DFT results

Formula, System, Functional, Remark, Fermi contact coupling A_iso of ¹⁷O [MHz], Principal value of A(¹⁷O) with the smallest magnitude [MHz], Principal ¹⁷O hyperfine coupling constant of intermediate magnitude [MHz], ¹⁷O hyperfine coupling Azz (largest-magnitude principal value) [MHz]
a-InGaZnO4 (cooling rate 3 K/ps), "O atom (neighbours Ga at 1.88 Å (which has 4 O), Ga at 1.89 Å (4 O), In at 2.17 Å (5 O); H at 2.22 Å; 2.22 Å from the defect) at interstitial H (charge 0; as H on metal; nearest metals Zn at 1.8 Å, Ga at 2.1 Å, Ga at 2.4 Å, Ga at 2.6 Å and Ga at 3.3 Å)", DFT (r2SCAN), a learned potential made the glass; the structure isn't a minimum in HSE06; this form is never the stable one in HSE06, -37.2, -23.4, -23.6, -64.5